First-principles data

Crystal; Case; Method; Remark; Solution energy (taking up hexagonal La2O3 and giving off monoclinic ZrO2) [eV per La]
unsupported 6-cation-layer (111) slab cleaved from ferroelectric o-ZrO2 (Pca21); P along c, +P face capped with 1 OH⁻ and −P face with 1 H⁺, 2 La substituting Zr plus 1 O vacancy per 46 Å² cell, dopants in the top cation layer of the −P face; r²SCAN+rVV10; "not checked against measurements; includes a lasting rearrangement of the host"; -0.690